melt-quenched amorphous InGaZnO4 (quench rate 3 K/ps), O atom (bonded to 1 In, 1 Ga and 1 Zn; 3.29 Å from the defect) at an O vacancy holding two H (charge +2; as one H on metal and a hydroxyl; the missing O was bonded to 1 In, 1 Ga and 1 Zn; nearest metals In at 2.0 Å, Ga at 2.0 Å, Zn at 2.5 Å, Zn at 2.9 Å and Ga at 2.9 Å)
functional: DFT (r2SCAN)
remark: not checked against measurements; a learned potential made the glass; without the cell's charged background, about 0.2 eV higher per unit of positive charge; with the core hole its sign may differ
initial-state O 1s binding-energy shift (relative to its element's mean in the defect-free film): 0.15 eV
initial-state O 1s binding-energy shift (relative to the same atom without the defect): 0.15 eV

cubic Al (aluminium) (#225), Pt on Al's site at the coherent twin boundary on (111)
functional: r²SCAN (VASP)
remark: this method missed its lab check
change in the fault energy per 1% of sites (estimated for a dilute random solution): 4.4 mJ/m²